{"compound": "tetragonal iridium oxide", "space_group": "P42/mnm", "system": "rutile-type structure, in tension along [100], other stresses relaxed", "method": "r2SCAN meta-GGA", "remark": "run without spin, though a magnetic state lies lower at the highest stress", "distance between the Ir-O neighbours that the load stretches most (at 12.5% tensile strain) [Å]": 1.994, "distance between the Ir-O neighbours that the load stretches most (at 15% tensile strain) [Å]": 2.008, "distance between the Ir-O neighbours that the load stretches most (at 17.5% tensile strain) [Å]": 2.024, "distance between the Ir-O neighbours that the load stretches most (at 20% tensile strain) [Å]": 2.044, "distance between the Ir-O neighbours that the load stretches most (at 22.5% tensile strain) [Å]": 2.068, "distance between the Ir-O neighbours that the load stretches most (at 25% tensile strain) [Å]": 2.092}
{"compound": "pristine TiN(100)", "system": "tricarbonyl(2,3-dimethylbutadiene)ruthenium adsorbed on a full inhibitor layer of trimethoxy(propyl)silane (bound by Si(nPr)(OMe)3 → SiC5H13O2* + CH3O*; 1.7 per nm²), 1.78 nm² surface unit cell", "method": "optB88-vdW//r2SCAN+rVV10", "remark": "not checked against measurements; its electronic state is in doubt", "molecular adsorption energy (negative if bound) [eV]": -0.73}
{"compound": "zinc blende GaN with Mg on 16.7% of the cation sites and Ti on 16.7% of the cation sites", "system": "stress-free, one quasi-random Ga32Mg8Ti8N48 cell", "method": "DFT-LDA", "remark": "not checked against measurements", "energy relative to the wurtzite phase [meV per formula unit]": 11.9}
{"compound": "gaseous BOCl⁺", "system": "doublet, cation of: chlorooxoboron", "method": "ωB97X-D3(BJ)", "harmonic wavenumber (mode 1 of 4 in ascending order) [cm-1]": 334, "harmonic wavenumber (mode 2 of 4 in ascending order) [cm-1]": 382, "harmonic wavenumber (mode 3 of 4 in ascending order) [cm-1]": 745, "harmonic wavenumber (mode 4 of 4 in ascending order) [cm-1]": 1636}
{"compound": "rutile TiO2", "system": "(110) film strained 25% of the way to the lattice of WO2, space group Imma, the ideal rutile cell's axes a ≤ b, single domain at 0 K and fixed strain", "method": "r2SCAN+rVV10 with PBEsol's Born charges and ε∞", "remark": "this method missed its lab check; undoped rutile TiO2 comes out much too soft", "lowest principal static permittivity": 137, "middle principal static permittivity": 151, "highest principal static permittivity": 233}
{"compound": "amorphous In-Ga-Zn-O (In:Ga:Zn = 2:2:1)", "system": "O atom (bonded to 3 In and 1 Ga; to 3 In without the defect; 3.15 Å from the defect) at interstitial H (charge -1; as a hydroxyl; nearest metals Ga at 2.4 Å, In at 2.6 Å, In at 2.7 Å, In at 3.2 Å and In at 3.2 Å)", "method": "r2SCAN meta-GGA", "remark": "not checked against measurements; a learned potential made the glass; metals trap two of the electrons, and in HSE06 such forms are almost never as stable as charge +1; includes a lasting rearrangement of the glass; without the cell's charged background, about 0.2 eV higher per unit of positive charge; with the core hole its sign may differ", "initial-state O 1s binding-energy shift (relative to its element's mean in the defect-free film) [eV]": -0.07, "initial-state O 1s binding-energy shift (relative to the same atom without the defect) [eV]": 0.30}
{"compound": "gas-phase reaction [WEt5]2 → 2 WEt5", "method": "ωB97M(2)//PBE0-D3(BJ)", "remark": "not checked against measurements; a ground state's spin is unsure; the dimer is a loose pair", "dissociation enthalpy at 298 K [kJ/mol]": 25.7}
{"compound": "amorphous In-Ga-Zn-O (In:Ga:Zn = 4:2:3)", "system": "O atom (bonded to 3 In and 1 Zn; 3.37 Å from the defect) at an O vacancy (charge 0; the missing O was bonded to 3 In and 1 Zn; nearest metals In at 1.7 Å, In at 2.1 Å, Zn at 2.4 Å, In at 2.7 Å and Zn at 3.1 Å)", "method": "HSE06 on r2SCAN geometries", "remark": "such values missed their lab check; a learned potential made the glass; it may ionize in a larger cell", "quadrupole coupling C_Q of ¹⁷O [MHz]": 2.85}
{"compound": "hydrogen-terminated silicon (110) with one Si-H bond per top-layer atom", "system": "etch step (*Si)(*SiH)SiF2 + HF(g) + H2O(g) → (*Si)SiF3 + *SiH2 + H2O(g) (HF breaking the Si-Si chain bond, with H2O as the proton's relay; once the site has reacted with 1 HF), 1.25 nm² supercell", "method": "HSE06-D3(BJ)//r2SCAN+rVV10", "remark": "not checked against measurements", "co-adsorption energy of both molecules before reaction (negative if bound) [eV]": -0.76, "reaction energy (from the separated reactants to the separated products) [eV]": -0.55, "reaction energy (from the separated reactants to the separated products, at the best site found) [eV]": -0.70, "reaction energy (from the separated reactants to the adsorbed products, before desorption) [eV]": -0.78, "desorption energy of the gaseous product [eV]": 0.23}
{"compound": "La-doped wurtzite AlN with La on 8.33% of cation sites", "system": "unstressed single-domain crystal, disorder represented by a single Al44La4N48 quasirandom cell", "method": "HSE06 hybrid DFT", "remark": "the same calculation in r2SCAN+rVV10 missed its lab check", "piezoelectric constant d33 [pm/V]": 6.3, "piezoelectric constant d31 [pm/V]": -2.7, "piezoelectric constant d15 [pm/V]": -4.3, "piezoelectric constant d33,f of a clamped film (along c) [pm/V]": 4.53}
{"compound": "samarium-doped Hf0.5Zr0.5O2, monoclinic P21/c polymorph, 6.25% cation-site substitution, 1.56% of O sites vacant as compensation", "system": "0 GPa, Hf15Zr15Sm2O63 quasirandom supercell, single configuration", "method": "HSE06 hybrid DFT", "remark": "not checked against measurements; 4f levels left out", "calculated band gap (counting any defect levels) [eV]": 5.42}
{"compound": "amorphous In-Ga-Zn-O (In:Ga:Zn = 1:3:6)", "system": "O atom (bonded to 2 Ga and 1 Zn; 2.87 Å from the defect) at interstitial H (charge -1; as a hydroxyl; nearest metals Zn at 2.5 Å, Zn at 2.6 Å, Zn at 2.7 Å, Ga at 2.8 Å and Ga at 2.8 Å)", "method": "LAK on r2SCAN geometries", "remark": "such values missed their lab check; a learned potential made the glass; metals trap two of the electrons, and in HSE06 such forms are almost never as stable as charge +1; the sign means little, as η is near 1", "quadrupole coupling C_Q of ¹⁷O [MHz]": 4.97}